Calculated properties

Task: estimate the DFT (r2SCAN) result for tetragonal BaHfN2 (space group P4/nmm).
Answer: bulk modulus 112 GPa